Calculated properties

With DFT (PBEsol), we obtain for Fe1 Ge2 Y1 Zr1 (C2/m) an electronic density of states near the Fermi level (within about 0.2 eV) of 0.702 states/eV per atom.
Calculations on CoGa2SSe3 (P1) with PBE0 (remark: not the ground state) yield a maximum atom-resolved spin moment of 2.572 μB.
With DFT-LDA, we obtain for As1 B4 P3 (I-42m) an effective mass of electrons of 0.34 m₀.
Calculations on Cd3ZnS2Te2 (R3m) (+1% biaxial strain in the (0001) plane) with r2SCAN meta-GGA yield an elastic strain energy of 1.620 meV atom⁻¹ and a mean in-plane stress σ∥ (positive = tensile) of 0.898 GPa.
Calculations on Be2CdSe3 (Cc) with HSE06 hybrid DFT yield a ΔHf of -0.83 eV atom⁻¹.
With PBEsol+D3(BJ), we obtain for CH2ClI (Pna21) (P = 2 GPa) an effective mass of electrons of 1.21 m₀.
With rVV10, we obtain for chromium thiobromide (CrSBr) (C2/m) an effective mass of electrons of 0.58 m₀.
With TASK, we obtain for Ca3 N3 Si1 (R-3) an effective mass of electrons of 1.16 m₀.